First-principles data

Sc5Si2Bi (Fmmm), Sc_Bi⁰ center, periodic cell with 32 atoms
functional: r2SCAN+D3(BJ)
DOS within ~0.4 eV of EF: 1.070 states/eV per atom

Sr3LaPt8 (Cm), La_Sr⁰ center (next to 1 La, 12 Pt and 3 Sr), periodic cell with 36 atoms
functional: r²SCAN
avg. 1NN radial relaxation around the defect (+ outward, − inward): -0.007 Å
maximum change in position of a host atom: 0.053 Å